HSE gives F on O's site next to F on O's site in α-Al2O3 [R-3c] (charge -1, spin 1/2, about C1 symmetry, nucleus: F with 2 Al at 1.89 to 1.93 Å and 1 F at 2.06 Å, part of the defect, 1.89 Å from the atom with the most spin) (remark: this charge is never the stable one; in a test radical the isotropic part was over 25% off the all-electron value) a ¹⁹F isotropic hyperfine interaction A_iso of 72.3 MHz and an anisotropic ¹⁹F hyperfine constant b (A∥ = a + 2b) of 47.4 MHz.